Simulation summary

At the r²SCAN+rVV10 level, GaBiSe (P21/m) shows an E_form of -0.36 eV per atom.
At the DFT (PBEsol) level, cubic GaY3O (No. 221) shows a direction-averaged ωp of 4.060 eV, an orientationally averaged ρλ figure of merit of 15.29 10⁻¹⁶ Ω m², a Poisson's ratio from the Hill-averaged bulk and shear moduli of 0.257, a speed of sound (longitudinal, polycrystalline) of 5.311 km s⁻¹, an aggregate shear-wave velocity VS of 3.039 km s⁻¹ and a θD from the mean sound velocity of 370.3 K.